First-principles data

MnFeNiGa (F-43m) by PET-OMat-S (machine-learned potential) (remark: without LO-TO splitting) → highest phonon wavenumber at q = 0 (without LO–TO splitting) 258 cm⁻¹
MgCdS2 (Cm), (010) surface, 8.1 Å film by r2SCAN meta-GGA → surface energy per unit area 0.56 J m-2